free-standing (100)-cut membrane of rutile-structured TiO₂ (P42/mnm) comprising 6 cationic layers, 2×2 surface cell of 54 Å², each face with 1 units of 3 O exchanged for 2 N; LDA on r2SCAN+rVV10 geometries (remark: not checked against measurements; these methods wrongly put other TiO2 phases below rutile); excess energy over bulk rutile (P42/mnm) and free NH₃ and H₂O at 0 K: 709.7 meV per cation